DFT results

monoclinic InMgBa [C2/m, #12] by DFT (r2SCAN) => volume-normalised absorption cross-section of a small spherical particle in water over 400–700 nm 18 μm²/μm³, volume-normalised absorption cross-section of a small spherical particle in water over 700–1350 nm 5.9 μm²/μm³
tetragonal Rh$_{3}$Co$_{4}$ [I4/mmm, #139] by DFT (r2SCAN) => volume-normalised absorption cross-section of a small spherical particle in water over 400–700 nm 11 μm²/μm³, volume-normalised absorption cross-section of a small spherical particle in water over 700–1350 nm 2.8 μm²/μm³
hexagonal VTa [P6$_{3}$/mmc, #194] by DFT (r2SCAN) => volume-normalised absorption cross-section of a small spherical particle in water over 400–700 nm 9.0 μm²/μm³, volume-normalised absorption cross-section of a small spherical particle in water over 700–1350 nm 2.8 μm²/μm³
cubic IrSc$_{3}$O [Pm$\bar{3}$m, #221] by DFT (r2SCAN) => volume-normalised absorption cross-section of a small spherical particle in water over 400–700 nm 22 μm²/μm³, volume-normalised absorption cross-section of a small spherical particle in water over 700–1350 nm 8.9 μm²/μm³
Sr3In4 [Immm] by DFT (r2SCAN) => volume-normalised absorption cross-section of a small spherical particle in water over 400–700 nm 26 μm²/μm³, volume-normalised absorption cross-section of a small spherical particle in water over 700–1350 nm 6.0 μm²/μm³
tetragonal Ru$_{2}$Ta$_{3}$ [P4/mmm, #123] by DFT (r2SCAN) => volume-normalised absorption cross-section of a small spherical particle in water over 400–700 nm 10 μm²/μm³, volume-normalised absorption cross-section of a small spherical particle in water over 700–1350 nm 4.5 μm²/μm³
hexagonal Nb$_{4}$GeC$_{2}$S [P$\bar{6}$m2, #187] by DFT (r2SCAN) => volume-normalised absorption cross-section of a small spherical particle in water over 400–700 nm 17 μm²/μm³, volume-normalised absorption cross-section of a small spherical particle in water over 700–1350 nm 3.7 μm²/μm³
orthorhombic Ga$_{2}$RuCa [Pnma, #62] by DFT (r2SCAN) => volume-normalised absorption cross-section of a small spherical particle in water over 400–700 nm 14 μm²/μm³, volume-normalised absorption cross-section of a small spherical particle in water over 700–1350 nm 6.7 μm²/μm³
orthorhombic Al$_{6}$Ni$_{5}$Mg [Cmmm, #65] by DFT (r2SCAN) => volume-normalised absorption cross-section of a small spherical particle in water over 400–700 nm 16 μm²/μm³, volume-normalised absorption cross-section of a small spherical particle in water over 700–1350 nm 8.5 μm²/μm³
tetragonal PtRh$_{9}$W$_{2}$ [P4/mmm, #123] by DFT (r2SCAN) => volume-normalised absorption cross-section of a small spherical particle in water over 400–700 nm 7.0 μm²/μm³, volume-normalised absorption cross-section of a small spherical particle in water over 700–1350 nm 2.2 μm²/μm³
monoclinic Hf$_{2}$Te$_{3}$ [C2/m, #12] by r²SCAN+rVV10 => volume-normalised absorption cross-section of a small spherical particle in water over 400–700 nm 15 μm²/μm³, volume-normalised absorption cross-section of a small spherical particle in water over 700–1350 nm 7.3 μm²/μm³
cubic Zn$_{13}$K [Fm$\bar{3}$c, #226] by DFT (r2SCAN) => volume-normalised absorption cross-section of a small spherical particle in water over 400–700 nm 8.4 μm²/μm³, volume-normalised absorption cross-section of a small spherical particle in water over 700–1350 nm 2.2 μm²/μm³
FeB-type HfB [Pnma, #62] by DFT (r2SCAN) => volume-normalised absorption cross-section of a small spherical particle in water over 400–700 nm 14 μm²/μm³, volume-normalised absorption cross-section of a small spherical particle in water over 700–1350 nm 8.4 μm²/μm³
monoclinic Au$_{3}$Na$_{2}$Si$_{2}$ [C2/m, #12] by DFT (r2SCAN) => volume-normalised absorption cross-section of a small spherical particle in water over 400–700 nm 18 μm²/μm³, volume-normalised absorption cross-section of a small spherical particle in water over 700–1350 nm 6.6 μm²/μm³
monoclinic ZnNiSr [C2/m, #12] by DFT (r2SCAN) => volume-normalised absorption cross-section of a small spherical particle in water over 400–700 nm 20 μm²/μm³, volume-normalised absorption cross-section of a small spherical particle in water over 700–1350 nm 6.5 μm²/μm³
tetragonal Pt$_{2}$SrSi$_{2}$ [P4/nmm, #129] by DFT (r2SCAN) => volume-normalised absorption cross-section of a small spherical particle in water over 400–700 nm 30 μm²/μm³, volume-normalised absorption cross-section of a small spherical particle in water over 700–1350 nm 4.8 μm²/μm³